DFT results

With DFT-HSE06, we obtain for Al2 O4 V1 (I-42d) a volume of 9.5 Å³/atom.